Calculated properties

- corundum (aluminium oxide), point defect Re_Al, net spin 1 μB at charge -3 and 0 μB at charge -4: r2SCAN (remark: one charge is never the lowest (negative U); an unsure charge correction) mass-weighted atomic displacement between the relaxed -3 and -4 charge states 5.11 amu^½ Å, largest atomic displacement between the -3 and -4 charge states 0.57 Å
- wurtzite gallium(III) nitride, N_i-Ge_Ga, net spin 2 μB at charge +2 and 1 μB at charge +1: DD-r²SCAN (remark: the pair isn't bound at some charges) mass-weighted atomic displacement between the relaxed +2 and +1 charge states 1.68 amu^½ Å, largest atomic displacement between the +2 and +1 charge states 0.10 Å
- 4H-silicon carbide, vacant Si site paired with vanadium replacing Si, on the hexagonal site of Si and the quasi-cubic site of Si, net spin 0 μB at charge +1 and 1 μB at charge 0, in a metastable form at charge +1: DD-r²SCAN (remark: the same atoms are lower as another defect; the spin is unsure; may be a broken-symmetry spin state) mass-weighted atomic displacement between the relaxed +1 and 0 charge states 0.74 amu^½ Å, largest atomic displacement between the +1 and 0 charge states 0.06 Å